CHGNet 0.3.0 (machine-learned potential) run on Pb3SnTe4 (C2/m), +1% (001) biaxial strain finished: average volume per atom = 34.9 Å3/atom